First-principles data

r2SCAN predicts that the barium calcium silver oxide BaCa2Ag3O6 [C2/m] has a formation enthalpy of -1.61 eV/atom.
r2SCAN+SOC predicts that the tantalum niobium carbide Ta3NbC [C2/m] (remark: doubtful: it includes the strain energy of another functional's geometry) has a formation enthalpy of -0.36 eV/atom.
PET-OMat-S+D3(BJ) (machine-learned potential) predicts that CaCu2GeS4 [I-42m] has a formation enthalpy of -0.82 eV/atom.
HSE06 predicts that the hafnium vanadium nitride Hf3VN4 [Pm-3m] (remark: not the ground state; doubtful: it includes the strain energy of another functional's geometry) has a formation enthalpy of -1.73 eV/atom.
N12 predicts that the niobium vanadium germanide Nb4VGe3 [I4/mcm] (remark: doubtful: it includes the strain energy of another functional's geometry) has a formation enthalpy of -0.65 eV/atom.
LDA gives CuGaAl intermetallic [P4/nmm] (remark: doubtful: it includes the strain energy of another functional's geometry) a formation enthalpy of -0.16 eV/atom.
TM gives ScPdSn intermetallic [P-62m] (remark: doubtful: it includes the strain energy of another functional's geometry) a formation enthalpy of -0.91 eV/atom.
r2SCAN gives B2NP [R3m] a formation enthalpy of -0.37 eV/atom.
LDA gives Mg5SSe4 [I-4] a formation enthalpy of -1.32 eV/atom.
HSE06 predicts that the yttrium silver selenide YAgSe2 [P-42_1m] (remark: doubtful: it includes the strain energy of another functional's geometry) has a formation enthalpy of -1.45 eV/atom.
HSE06 gives the indium gallium phosphide InGa5P6 [Pmm2] a formation enthalpy of -0.47 eV/atom.
rVV10 gives the copper molybdenum chloride Cu2MoCl6 [R3] a formation enthalpy of -0.87 eV/atom.